Calculated properties

compound  symmetry  method  result  measured
CoNi4Si10  Immm  r²SCAN  electronic DOS in a window of about ±0.4 eV centered on the Fermi energy 0.187 states/eV per atom  -
MnHg  Pm-3m  GGA-PBE  electronic DOS in a window of about ±0.4 eV centered on the Fermi energy 0.581 states/eV per atom; maximum site-projected spin moment 3.444 μB  ordered moment = 3.7 μB (powder, for Mn, neutron diffraction)